Simulation summary

formula; space group; system; theory; remark; result; expt.
wurtzite aluminum arsenide; P63mc, no. 186; -1.2% [0001] uniaxial strain; DFT-PBEsol; -; "strain energy per atom 1.379 meV per atom; uniaxial stress (tension positive) -1.588 GPa"; -
ordered Hf0.5Zr2.5Rh2Cu; I4mm, no. 107; (110) biaxial strain, ε = +3%; DFT-PBEsol; without LO-TO splitting; highest optical phonon frequency at Γ 220 1/cm; -
In2SiS; R-3m, no. 166; -; r2SCAN-L; -; average volume per atom 22.0 Å³ per atom; -
PtCu5; P-62m; -; DFT-PBEsol; -; out-of-plane (c-axis) ρλ product 8.937 10⁻¹⁶ Ω m²; -
SrPbSn2O6; R3, no. 146; [0001] axis strained by +1.6%, remaining dimensions unchanged; DD-r2SCANH+SOC; -; calculated band-gap energy 4.42 eV; -
Sr3Ga2SnSi; Imm2; -; DFT-PBEsol; -; average volume per atom 28.0 Å³ per atom; -
ordered Ge0.5Sn0.5TaC; I-4m2, no. 119; -; PET-OMat-S (machine-learned potential); -; average volume per atom 17.6 Å³ per atom; -
MgPbSi2Sb4; I-4, no. 82; -; DFT (LDA); doubtful: it relaxed to a cell whose proportions differ from the given one's by over 8%; formation energy from the elements 0.15 eV/atom; -
Sc3InS; Pm-3m, no. 221; -; PET-MAD-S 1.6 (machine-learned potential); -; lowest zone-center optical phonon frequency (negative if imaginary) 90.36 1/cm; -
Na2InScS4; P-3m1, no. 164; -; LAK; -; calculated band-gap energy 2.50 eV; -
HfNbC; R3m, no. 160; at the lattice parameters of TiNbC; SOGGA; -; "bulk resistivity × MFP, basal plane 10.79 10⁻¹⁶ Ω m²; out-of-plane (c-axis) ρλ product 8.255 10⁻¹⁶ Ω m²"; -
TaCuNi; P63/mmc; -; hybrid DFT (HSE06); -; lowest zone-center optical phonon frequency (negative if imaginary) -63.31 1/cm; -
15R-silicon carbide; -; (11-20) biaxial strain, ε = -0.8%; DD-PBE0; -; calculated band-gap energy 2.85 eV; unstrained SiC (15R, R3m): band gap 3.0 eV (indirect)
Ti5Pt3; Im-3m, no. 229; at the lattice parameters of Ti5Rh3; DFT-PBEsol; -; mean density of states in a window of roughly ±0.2 eV centred on E_F 0.838 states/eV per atom; -
WPtCu; P4/nmm; -; DFT (r2SCAN); -; "a-axis length 2.757 Å; unit-cell parameter c 11.19 Å; crystallographic density D_x 17.27 g/cm3; mean nearest-neighbour distance 2.627 Å"; -
Mg3Sc3Pt2; P-62m, no. 189; -; hybrid DFT (HSE06); without LO-TO splitting; highest optical phonon frequency at Γ 288 1/cm; -